Computed values

[DFT-PBEsol] NbIrCo (P6_3/mmc): cell volume per atom = 13.6 Å³ per atom
[r2SCAN+D3(BJ)] Hf5S3Se5Te2 (P3m1): cell volume per atom = 25.4 Å³ per atom
[PET-MAD-S 1.6 (machine-learned potential)] CsTlCuAgBr3Cl (P1): K_0 = 10 GPa
[DFT-HSE06] MnTe2 (manganese ditelluride) (P-3m1), lattice parameters set to VTe2 values: density of states within about 0.2 eV of the Fermi energy = 0.377 states/eV per atom, spin polarization near E_F = 71.24 %, largest on-site spin moment = 3.995 Bohr magnetons [experimental value: unstrained MnTe2 (cubic, Pa-3): ordered moment 5 μB (for Mn, 4.2 K)]
[DFT-HSE06] Cu3CdZn2S6 (P3m1): computed band gap = 0.00 eV
[DFT-PBEsol] AgAuCaGeTe4 (I-4) (remark: without LO-TO splitting): top zone-centre optical mode = 209 1/cm
[DFT (LDA)] GaAlSb2 (R3m): cell volume per atom = 28.0 Å³ per atom
[PET-MAD-S 1.6 (machine-learned potential)] PdPtH6 (R-3): K_0 = 45 GPa